{"compound": "oxygen interstitial close to the amorphous HfO2/amorphous InGaZn4O7 interface", "system": "1.2 Å into the amorphous HfO2 from interface 1, bonded to 2 O at charge +2, bonded to 2 Hf + 1 Zn at charge -2", "method": "TASK", "remark": "one site in one model; a metastable level in HSE06; the glass itself may hold the carrier; includes a wider rearrangement of the stack; the defect moves or rebonds away from this site; the same calculation in HSE06 missed its lab check", "transition level above valence band of amorphous InGaZn4O7 (-1/-2) [eV]": 0.87}
{"compound": "interstitial O near the interface of amorphous Al2O3 on amorphous InGaZn4O7", "system": "5.4 Å into the amorphous Al2O3 from interface 2, bonded to 1 O at charge +2, bonded to 4 Al at charge -2", "method": "HSE", "remark": "one site in one model; a metastable level; not converged with the cell's size; its depth differs with its charge; this method missed its lab check", "transition level above valence band of amorphous InGaZn4O7 (-1/-2) [eV]": 1.21, "transition level below conduction band of amorphous InGaZn4O7 (-1/-2) [eV]": 1.26, "transition level above valence band of amorphous Al2O3 (-1/-2) [eV]": 1.01, "transition level below conduction band of amorphous Al2O3 (-1/-2) [eV]": 4.43}